| Crystal | Space group | System | Method | Remark | Result |
|---|---|---|---|---|---|
| periodic (101) heterostructure of rutile-structured TiO$_{2}$ and GeO$_{2}$ | - | 2 and 2 cation planes in turn, stress-free, space group P21/c | r2SCAN+rVV10 | not checked against measurements | mean distance between titanium and its coordinating neighbours 1.940 Å; shortest Ti bond length 1.860 Å; ECN of Ti 5.8; maximum displacement d$_{max}$ of Ti from its ideal site 0.14 Å; mean distance between germanium and its coordinating neighbours 1.898 Å; shortest Ge bond length 1.872 Å |
| zinc-blende AlP | No. 216 | B$_{\mathrm{i}}$, charge +1, no free-carrier scattering, 1e20 defects/cm³ | r2SCAN + T-matrix and Boltzmann transport | this method missed its lab check on dopants that give free carriers; the defect's scattering is probably a little low | mean inverse phonon lifetime at 1 THz from defect-induced force-constant changes alone 0.32 ns⁻¹; mean inverse phonon lifetime at 1.5 THz from defect-induced force-constant changes alone 2.3 ns⁻¹; mean inverse phonon lifetime at 2 THz from defect-induced force-constant changes alone 14 ns⁻¹; mean inverse phonon lifetime at 3 THz from defect-induced force-constant changes alone 180 ns⁻¹; mean inverse phonon lifetime at 4 THz from defect-induced force-constant changes alone 96 ns⁻¹; mean inverse phonon lifetime at 6 THz from defect-induced force-constant changes alone 71 ns⁻¹ |
| β-Si$_{3}$N$_{4}$(0001) terminated with 6.0 NH$_{2}$ and 6.0 NH groups per nm² | - | reaction N-Ti(NMe2)3* + N2H4 → N-Ti(NMe2)2(NHNH2)* + HNMe2 (co-reactant's ligand exchange; following N-H* + Ti(NMe2)4 → N-Ti(NMe2)3* + HNMe2; the grafted Ti is bonded to one NH of the surface), 1.50 nm² cell | transition-state theory on HSE06-D3(BJ)//r2SCAN+rVV10 with a CCSD(T) cluster correction | r2SCAN+rVV10 missed its lab check on barriers | log10 of the reaction rate per free site (s⁻¹) from the gas phase at 1 Torr and 100 °C -3.4; log10 of the reaction rate per free site (s⁻¹) from the gas phase at 1 Torr and 200 °C -2.3; log10 of the reaction rate per free site (s⁻¹) from the gas phase at 1 Torr and 300 °C -1.5; log10 of the reaction rate per free site (s⁻¹) from the gas phase at 1 Torr and 400 °C -1.0; log_10 k(100 °C) for barrier crossing by the adsorbed reactant (k in s⁻¹) -0.3; log_10 k(200 °C) for barrier crossing by the adsorbed reactant (k in s⁻¹) 2.5 |
| θ-Al$_{2}$O$_{3}$ | No. 12 | H$_{\mathrm{i}}$–H$_{\mathrm{i}}$ center, charge +1, spin 1/2, about C1 symmetry, nucleus: O with 1 H at 1.55 Å and 3 Al at 1.78 to 1.93 Å, 1.55 Å from the atom with the most spin | DFT-HSE06 | this charge is never the stable one | site-projected net spin of p character (PAW sphere) 0.143 electrons |
| Si–H bond of SiH(GeH$_{3}$)$_{2}$–H, a SiGe cluster model, cleaved by water with H$_{3}$PO$_{4}$ assisting, in water | - | 3 further explicit waters, etchant at 1 mol/L, direct path with no adduct | PBE0-D3(BJ)/SMD//B3LYP-D4 | this method missed its lab check; the change with temperature is unreliable | log10 of the reaction rate per bond in 1/s from the Eyring equation at 80 °C with 1 M etchant -7.6; log10 of the reaction rate per bond in 1/s from the Eyring equation at 160 °C with 1 M etchant -5.6 |
| rutile SnO2 | P42/mnm | Y on Sn's site, net spin 1 μB at charge 0 and 0 μB at charge -1 | DD-r2SCAN + one-dimensional multiphonon theory with HSE06 coupling | other routes probably dominate; such values missed their lab check badly, and real capture can be far faster | direct non-radiative multiphonon capture cross-section for electrons at 300 K, defect initially in charge state 0 6.6e-24 cm² |
| additional molybdenum atom in the amorphous Zn$_{2}$SiO$_{4}$ matrix | - | charge 0, mean over cells | DFT-r2SCAN | a learned potential made the glass; charge or spin leaves the guest in some cells | Q$_{Bader}$(Mo) at the initial minimum of the migration path 1.67 e; net spin moment at the start of migration 4 μ_B; distance from Mo to its nearest atom at the start of migration 2.06 Å; deformation energy of the glass, initial site of the hop 7.23 eV |
| cubic Ir | No. 225 | cleavage fracture on a (111) plane decorated with Mn_Ir substitutional defects, 3.91 Mn per nm² or 1 per 4 primitive cells of the plane, neutral cell, cut between atomic planes 2.22 Å apart | PBEsol on rescaled r2SCAN geometries | the same calculation in r2SCAN missed its lab check | change in relaxed work of separation per Mn atom (bulk-to-surface segregation energy, negative if embrittling) 0.17 eV; relative change in relaxed work of separation with respect to the pure crystal 2.0 % |
| hexagonal La$_{2}$O$_{3}$ | - | H$_{\mathrm{i}}$–V$_{\mathrm{O}}$ center, charge -3, spin 1, on the O site with 4 La at a mean 2.39 Å, about C3v symmetry, nucleus: La with 7 O at 2.34 to 2.76 Å, 4.02 Å from the atom with the most spin, mean of 6 alike | DD-PBE0 on HSE06 geometries | hardly checked against measurements for such a metal; not fully relaxed; the orbital term is left out, and may be large; the isotropic part lacks core polarization | ¹³⁹La Fermi contact hyperfine coupling 2.95 MHz; b(¹³⁹La) (A∥ = a$_{iso}$ + 2b) 0.12 MHz |
| surface reaction Si$_{3}$H$_{8}$(ads) → SiH$_{3}$SiH$_{2}$SiH$_{2}$(ads) + H(ads) on Ni/Si-terminated NiSi(111) initially covered with 6.9 Cl adatoms per nm² | - | 1.16 nm² cell | rev-vdW-DF2 | this method missed its lab check on clean surfaces' barriers; the layer rearranges into a higher form than its reference, and a lower one may exist | E$_{a}$,rev (from separately adsorbed products) 0.45 eV |
| t-HfO$_{2}$:Ba (P42/nmc) with 6.25% Ba on the cation sublattice and 3.12% charge-compensating V_O on the O sublattice | - | clamped to the polar phase's (111) plane at +2% biaxial strain, in its own lowest orientation, one quasi-random Hf30Ba2O62 cell | DFT-r2SCAN | not checked against measurements; the tetragonal cell is distorted, and is tetragonal only on average | ⟨ε$_{∞}$⟩ 4.60 |
| gaseous YCl3(thf) | - | name: trichloro(tetrahydrofuran)yttrium | G0W0@ωB97X-D3(BJ)//ωB97X-D3(BJ) | not checked against measurements | negative of the energy of occupied level 19 relative to vacuum, counted from the highest, degenerate levels grouped 26.4 eV; negative of the energy of occupied level 20 relative to vacuum, counted from the highest, degenerate levels grouped 32.6 eV; negative of the energy of occupied level 21 relative to vacuum, counted from the highest, degenerate levels grouped 32.9 eV; negative of the energy of occupied level 22 relative to vacuum, counted from the highest, degenerate levels grouped 34.2 eV |
| Au | Fm-3m | Zn migration by the vacancy mechanism, path: the lowest for long-range travel, on Au's site, paired with a vacancy of Au | DFT-PBEsol | a rival form or path lies close; this method missed its lab check | migration barrier at a hydrostatic volumetric strain of -1.5% 0.563 eV; migration barrier at a hydrostatic volumetric strain of +1.5% 0.493 eV; E$_{m}$ at -2% biaxial (111) in-plane strain, most favourable orientation 0.510 eV; E$_{m}$ at +2% biaxial (111) in-plane strain, most favourable orientation 0.487 eV; lowest migration barrier over all orientations with uniaxial stress along [100] giving -1% strain 0.513 eV; lowest migration barrier over all orientations with uniaxial stress along [100] giving +1% strain 0.488 eV |
| cubic TiN | No. 225 | rhodium diffusion via vacancies, on Ti's site, paired with a vacancy of Ti | optB86b-vdW on r2SCAN geometries | not checked against measurements; activation energies built on it missed their lab check | 3D migration barrier 3.03 eV; highest transition-state energy among the impurity hops, referenced to the ground-state impurity–vacancy complex 1.41 eV |
| dissociation of adsorbed SiH(CH$_{3}$)$_{3}$ into adsorbed Si(CH$_{3}$)$_{3}$ and H on Br-precovered Mo(110) (5.3 Br atoms per nm²) | - | 1.12 nm² cell | RPBE//rev-vdW-DF2 | the layer rearranges into a higher form than its reference, and a lower one may exist; the clean surface's value is doubtful; it binds differently on the clean surface | change in transition-state energy from the clean surface, with both energies relative to the gas 0.43 eV |
| Ga-Zn-O in the amorphous phase (Ga:Zn at. ratio 5:1) | - | O atom (bonded to 3 Ga; 1.94 Å from the defect) at an O vacancy with one H 2.9 Å away (charge -1; as H on metal; the missing O was bonded to 3 Ga; the metals nearest to the vacant site are Ga at 1.6 Å, Ga at 1.6 Å, Ga at 2.1 Å, Ga at 3.4 Å and Ga at 3.4 Å) | DFT-r2SCAN | such values missed their lab check; a learned potential made the glass; metals trap two of the electrons | ¹⁷O NMR quadrupolar coupling parameter C_Q 3.98 MHz; asymmetry η$_{Q}$ of the quadrupole coupling tensor 0.76 |